Calculated properties

HSE06 (partly with r²SCAN force constants) + T-matrix gives the point defect Ta_i in Si (net charge: +2, number of unpaired electrons: 3) (remark: not checked against measurements; leaves out scattering by the defect's spin or reorientation) a ν_res, lowest resonant scattering frequency of phonons, sharp or broad, from phase shifts of 5.2 THz. PBE0-D3(BJ)//ωB97X-D3(BJ) predicts that the product complex of the gas-phase abstraction Co(tmeda)Cl2 + NH2 → Co(CH3N(CH2)CH2CH2N(CH3)CH3)Cl2 + NH3 (triplet; tmeda: tetramethylethylenediamine) (remark: not checked against measurements; spin-contaminated) has a H − H(separated reactants) at 298 K of -128.5 kJ mol⁻¹. HSE06 on r²SCAN geometries predicts that an O atom (bonded to 4 In; 3.12 Å from the defect) at an O vacancy (charge 0; the missing O was bonded to 4 In; nearest metals In at 2.0 Å, In at 2.1 Å, In at 2.3 Å, In at 2.8 Å and In at 3.4 Å) in amorphous In2O3 (a-In2O3) (remark: such values missed their lab check; a learned potential made the glass; the structure isn't a minimum in HSE06; it may ionize in a larger cell) has a nuclear quadrupole coupling constant C_Q of ¹⁷O of -2.10 MHz. DFT (r2SCAN) gives Al at the coincidence-site interface joining Ir(111) to TiN(001) (one impurity atom per 1.02 nm², near-coincidence match of 16:11 surface cells, in-plane rotation 4.3°, misfit accommodated by straining TiN 3.6% and 0.3%) (remark: not checked against measurements; an idealized interface, with no sites tried inside the TiN) an E_seg,FS (solute, bulk Ir substitutional site to TiN fracture surface, negative if bound) of 2.60 eV. DFT (PBEsol) predicts that the band of the O-H stretch of OH bonded to B (one mode per cell) at the reacting site before the step B-O-H* + Hf(NMe2)4 → B-O-Hf(NMe2)3* + HNMe2 (earlier: BCl3 binds at O-H and loses Cl as HCl, then H2O replaces the grafted group's Cl with OH, releasing HCl (twice)) on α-cristobalite SiO2(101) surface with 4.9 single silanol groups per nm² (in-plane cell area of 1.6 nm²) has an average interatomic distance in the bonds that stretch of 0.973 Å. DFT (r2SCAN) gives interstitial O in amorphous In-Ga-Zn oxide (In:Ga:Zn = 2:3:1) (at a site where it rests at charge 0 as a peroxide ion, with O bonded to Ga at 2.09 Å, In at 2.26 Å, In at 2.42 Å, and O bonded to In at 2.18 Å, In at 2.28 Å) (remark: a learned potential made the glass; not checked against measurements, and a related check on crystals missed; a single hole may be bound too weakly; one site in one model; includes a lasting rearrangement of the glass; a lower form of another sort isn't counted) an effective Hubbard correlation energy U of the defect of -0.72 eV. hybrid DFT (HSE06) predicts that Ga on Mg's site next to Li on Mg's site in MgO (Fm-3m) (charge -1, spin 1/2, about C2v symmetry, nucleus: Mg with 6 O at 2.02 to 2.11 Å, 4.36 Å from the atom with the most spin, mean of 2 alike) (remark: this charge is never the stable one) has a ²⁵Mg NQCC of -5.15 MHz, a η of 0.00, a Voronoi atomic spin population ρ of 0.009 electrons, a s contribution to the site's PAW-sphere spin magnetisation of 0.003 electrons, a l = 1 component of the spin population in the atom's PAW sphere of 0.002 electrons and an integrated d spin density inside the atomic PAW sphere of 0.001 electrons. r²SCAN ΔSCF on r²SCAN+rVV10 geometries gives a C atom (bonded to 3 C and Ru) of intact adsorbed Ru(EtCp)2 on bare Si0.5Ge0.5(100) in the p(2×2) buckled-dimer reconstruction (0.82 nm⁻² coverage) (remark: its lab check passed, but had no case like this; one random arrangement of the alloy; partly dissociated, with a bond stretched by over 18%; less sure, as electrons probably drifted into a level that the hole pulls down) an E_B(C 1s) (adsorbate-free surface E_vac = 0, calibrated to one experimental line) of 290.07 eV. DFT (r2SCAN) gives heavily silicon-doped AlAs (F-43m, 1.4×10²¹ dopant atoms/cm³ on 6.25% of the aluminum sites) (ordered doping, neutral -43m-symmetry centers, lattice parameters constrained to those of the undoped r2SCAN crystal) (remark: not checked against measurements) a mean radius R_1 of the first coordination shell of Si of 2.418 Å, a displacement of the Si atom from its ideal lattice site of 0.00 Å and an avg. NN bond length of the replaced host atom (undoped) of 2.459 Å. DFT (r2SCAN) predicts that GaSb:Hg (F-43m, N_Hg = 5.5×10²⁰ cm⁻³, 3.12% of Ga sites) (without spin-orbit coupling, r2SCAN+rVV10 cell size and shape kept as before doping, periodically spaced neutral dopants) (remark: not checked against measurements) has a ΔE_V on doping (host-core aligned) of 0.115 eV, an unfolded spectral weight of the valence band maximum of 94 %, a Hg character of the VBM of 2.5 %, an E_C(doped) − E_C(undoped) with the host cores aligned of 0.050 eV, a remaining spectral weight at the bottom of the conduction band of 97 % and a Hg character at the bottom of the conduction band of 0.4 %. HSE06 on r²SCAN geometries gives an In atom (bonded to 6 O; 3.62 Å from the defect) at interstitial H (charge +1; as a hydroxyl; nearest metals Zn at 2.5 Å, In at 2.8 Å, In at 2.9 Å, In at 3.0 Å and In at 3.0 Å) in amorphous In-Ga-Zn oxide (In:Ga:Zn = 10:1:1) (remark: such values missed their lab check, which had only other elements; a learned potential made the glass; the structure isn't a minimum in HSE06; includes a lasting rearrangement of the glass) a ¹¹⁵In NQCC (C_Q) of 123 MHz. optB88-vdW//rev-vdW-DF2 gives the reaction Al(Me-amd)(CH3)* → Al(Me-amd)* + CH3* on Al/Cu-terminated η2-CuAl(001) (axes b < c < a) (Me-amd: N,N'-dimethylacetamidinate) (remark: the same calculation in rev-vdW-DF2 missed its lab check) an energy barrier for the surface reaction from the adsorbed initial state of 1.81 eV. r²SCAN+rVV10 gives a surface N atom (bonded to 2 Si, and to Hf of the adsorbate; 1.4 Å below the adsorbate-free surface's top heavy atom) beside the adsorbed product of the step Hf-N-H* + TiCl4 → Hf-N-TiCl3* + HCl (earlier: HfCl4 binds at N-H and loses Cl as HCl, then NH3 replaces the grafted group's Cl with NH2, releasing HCl (three times)) on (0001) face of beta-Si3N4 bearing 6.0 NH2 and 6.0 NH species per square nanometre (0.67 nm⁻² coverage) (remark: the product may have lower forms) an interatomic distance between bonded N and Si atoms of 1.70 Å and a N–Hf bond length to the adsorbate of 2.14 Å. r²SCAN-D4/SMD//B3LYP-D4 gives aqueous-phase scission of the molybdenum–oxygen bond in MoO2(OH)-OMoO2OH (a molecular model for MoO3) by the OH⁻ ion (1 extra explicit H2O, 1 M etchant, hydrolysis) (remark: this method missed its lab check; the change with temperature is unreliable; the metal has fewer neighbors than in many solids, so may react far more easily than its film; the metal may hold too few waters; with so few waters the barrier may be far off; ωB97M-V's barriers on metals are below measured ones; forms with a further bridge, which can be much lower, were left out) a log10 of the Eyring rate constant per bond (s⁻¹) at 80 °C and 1 M etchant of 10.1. harmonic transition-state theory on optB88-vdW//rev-vdW-DF2 predicts that the reaction (Cp)* → cyclo[CCHCHCHCH]* + H* on Ir(211) precovered with 5.5 O per nm² (in-plane cell area 1.09 nm²) (remark: the same calculation in rev-vdW-DF2 missed its lab check on clean surfaces' barriers) has a log10(k_1/s⁻¹), forward step, T = 200 °C of 3.8, a log10(k_1/s⁻¹), forward step, T = 300 °C of 5.5, a log10(k_1/s⁻¹), forward step, T = 400 °C of 6.8 and a log10 k_b (s⁻¹ per site, unit coverages) at 300 °C of 7.1. HSE06-D3(BJ)//r²SCAN+rVV10 with a ωB97M-V cluster correction gives the etch step (*Ge)SiHCl2 + HF(g) → *GeH + SiHCl2F(g) (HF breaking the last Si-Ge back bond) on H-covered Ge(111) with one adatom bound to each topmost Ge (simulation cell of 1.25 nm²) (remark: not checked against measurements) an energy change on adsorption of the intact reactant (negative if bound) of -0.19 eV, a reaction energy from separated reactants to separated products of -0.87 eV, a reaction energy from separated reactants to adsorbed products of -1.16 eV and a desorption energy of the gas-phase product of 0.29 eV. r²SCAN ΔSCF on r²SCAN+rVV10 geometries predicts that a surface O atom (bonded to 3 Hf, and to B of the adsorbate; 2.7 Å below the adsorbate-free surface's top heavy atom) beside intact adsorbed BF3 on HfO2 (amorphous, 6.7 surface F per nm²) (0.84 nm⁻² coverage) (remark: its lab check passed, but had no case like this; one small patch, and a learned potential made the glass; the surface is metastable, as it has a lower form) has an E_B(O 1s) (adsorbate-free surface E_vac = 0, calibrated to one experimental line) of 537.23 eV, a binding energy offset of the oxygen 1s photoemission peak from the substrate's own peak of 1.60 eV, a ΔBE_initial(O 1s) vs. substrate peak of 0.84 eV and a core-hole screening contribution to the O 1s BE shift relative to the substrate signal of 0.76 eV. RPBE//rev-vdW-DF2 gives the reaction Hf(cyclo[CCHCHCHCH])Cp(NH)Cl* → Hf(cyclo[CCHCHCHCH])(NH)Cl* + (Cp)* on Hf/N-terminated HfN(100) (remark: this method puts whole depositions too far uphill) an energy of reaction with all species adsorbed separately of -0.17 eV. HSE06 on r²SCAN geometries predicts that In2O3:B (Ia-3, 6.25% of In sites, [B] = 1.9×10²¹ cm⁻³) (ordered array of neutral impurities, 6 nearest-neighbor O, pure host's r2SCAN lattice, local symmetry 1, spin-orbit coupling neglected) (remark: not checked against measurements; another form is close in energy, and other methods may prefer it) has a free-carrier-to-dopant ratio n_free/N_dop (carriers in host bands) of 0.00. DFT (PBEsol) gives Mg-Mo codoped zincblende AlN with 37.5% and 12.5% of the cations replaced, respectively (cell and ions relaxed to zero stress, single Al24Mg18Mo6N48 SQS cell) (remark: not checked against measurements; an electronic state is unsure; a structure has almost no gap, so the k-mesh may be too coarse) an energy referenced to the wurtzite polymorph of 6.2 meV per formula unit. harmonic transition-state theory on RPBE//rev-vdW-DF2 predicts that CHNH(ads) → CH(ads) + NH(ads) on Al/Cu-terminated θ CuAl2(101) has a log10(k_1/s⁻¹), forward step, T = 200 °C of -3.1, a log10(k_1/s⁻¹), forward step, T = 300 °C of -0.3, a log10(k_1/s⁻¹), forward step, T = 400 °C of 1.7 and a log10 k_b (s⁻¹ per site, unit coverages) at 300 °C of -3.3. harmonic transition-state theory on rev-vdW-DF2 gives the reaction CH3CH2I* → C2H5* + I* on Rh(111) precovered with 1.9 (EtCp) per nm² (1.57 nm² cell) (remark: this method missed its lab check on clean surfaces' barriers) a log10(k_1/s⁻¹), forward step, T = 200 °C of 9.9, a log10(k_1/s⁻¹), forward step, T = 300 °C of 10.5, a log10(k_1/s⁻¹), forward step, T = 400 °C of 10.9 and a log10 k_b (s⁻¹ per site, unit coverages) at 300 °C of 0.1. r²SCAN on HSE06 geometries gives the point defect Ni_Ti in anatase O2Ti (charge -2, spin 1, about D2d symmetry, nucleus: O with 2 Ti at 1.83 to 1.91 Å and 1 Ni at 2.01 Å, 2.01 Å from the atom with the most spin, mean of 4 alike) (remark: in a test radical the isotropic part was over 25% off the all-electron value) a Fermi contact hyperfine coupling a_iso of ¹⁷O of -24.3 MHz and a ¹⁷O anisotropic hfi parameter (A∥ − a)/2 of -3.33 MHz. HSE06 on r²SCAN geometries predicts that an H atom (neighbours Ga at 1.80 Å (which has 4 O), Ga at 1.81 Å (4 O); nearest O at 2.51 and 2.54 Å; H at 2.26 Å) at an O vacancy holding two H (charge +2; as one H on metal and a hydroxyl; the missing O was bonded to 1 In and 2 Ga; nearest metals Ga at 1.8 Å, Ga at 1.9 Å, In at 2.3 Å, Ga at 3.1 Å and Ga at 3.3 Å) in amorphous In-Ga oxide (In:Ga = 1:5) (remark: such values missed their lab check, which had only other elements; a learned potential made the glass) has a NQCC C_Q for ²H of 0.066 MHz and a quadrupole asymmetry parameter η of 0.06. DFT (PBEsol) gives a single adatom of Cr at a step of type A (square microfacet) on Ru(0001) (remark: functionals disagree on its spin) a distance to the nearest Ru atom at the step's foot of 2.37 Å, a q_B at the foot of the step of 0.62 e and an absolute Hirshfeld spin magnetic moment at the base of the step of 2.21 μB. rev-vdW-DF2 gives an ordered monolayer of the amine C8H19N (R-NH2 → RNH2*, R = octyl) on pristine m-ZrO2(001) (remark: this kind of calculation missed its lab check; at one density or more, includes a rearrangement of the surface) a packing density with the lower energy per molecule (2.48 vs. 3.73) of 2.48 molecules/nm². harmonic transition-state theory on rev-vdW-DF2 gives cyclo[C(CH2CH3)(SiI2)CHCHCHCH]* → cyclo[C(CH2CH3)(SiI)CHCHCHCH]* + I* on Co/Si-terminated CoSi2(110) (remark: this method missed its lab check on barriers) a log10(k_1/s⁻¹), forward step, T = 200 °C of 11.9, a log10(k_1/s⁻¹), forward step, T = 300 °C of 12.1, a log10(k_1/s⁻¹), forward step, T = 400 °C of 12.2 and a log10 k_b (s⁻¹ per site, unit coverages) at 300 °C of 8.8. r²SCAN+rVV10 with HSE06 band edges predicts that Zr on Mg's site in MgZnSe2 (P-4m2) (an ordered alloy, in the growth that favours it most, with chemical potentials relative to the elements of -1.59 eV for Zr and -1.32 eV for Mg) (remark: not checked against measurements) has a charge-state +2 formation energy (E_F at the VB maximum) of -1.72 eV, a charge-state +1 formation energy (E_F at the VB maximum) of -0.12 eV, a charge-state 0 formation energy (E_F at the VB maximum) of 2.46 eV, a charge-state -1 formation energy (E_F at the VB maximum) of 5.68 eV, a charge-state -2 formation energy (E_F at the VB maximum) of 8.96 eV and a defect formation energy E^f for a mid-gap Fermi level of 1.22 eV. r²SCAN + T-matrix and Boltzmann transport predicts that a vanadium atom occupying a Zn lattice site in GaInO4Zn (#160) (ordered host, 1×10²⁰ defects per cm³ in charge state +3, excluding free-carrier scattering) (remark: this method missed its lab check on dopants that give free carriers; the defect's scattering is probably a little low; the real, disordered material conducts heat much less well) has an average phonon-defect scattering rate at 0.5 THz due to force-constant changes only of 0.077 ns⁻¹ and an average phonon-defect scattering rate at 1 THz due to force-constant changes only of 1.9 ns⁻¹. rev-vdW-DF2 gives an adlayer of MoCp on Mo(110) (1.12 nm² cell) (remark: a lone adsorbate has a lower form) a work function Φ at 0.9 nm⁻² of 4.47 eV and a q_Bader per adsorbate (average, 0.9 nm⁻²) of 0.05 e. DFT (r2SCAN) gives an In atom (neighbours O at 2.14, 2.17, 2.19, 2.23, 2.30 and 2.34 Å; nearest metal In at 3.10 Å; 2.68 Å from the defect) at interstitial H (charge +1; as a hydroxyl; nearest metals In at 2.4 Å, In at 2.4 Å, In at 2.7 Å, Ga at 2.7 Å and Ga at 2.9 Å) in a-In-Ga-O (cation ratio In:Ga = 2:1) (remark: not checked against measurements; a learned potential made the glass; without the cell's charged background, about 0.2 eV higher per unit of positive charge; with the core hole its sign may differ) an initial-state In 1s core-level binding energy shift relative to the In average in the defect-free film of 0.28 eV and an initial-state In 1s core-level shift (CLS) from the same atom's binding energy in the pristine structure of 0.21 eV. DFT (PBEsol) predicts that polar Pca2₁ HfO2 with cation-site fractions of 12.5% La and 6.25% Mo (zero stress, single Hf26La4Mo2O64 SQS, single domain, axis 1 ∥ long axis, axis 3 ∥ P (fluorite reference)) (remark: not checked against measurements) has an e33 of -1.63 C/m², an e31 of -2.14 C/m², an e32 of -1.30 C/m², an e15 of -0.23 C/m² and an e24 of 0.64 C/m².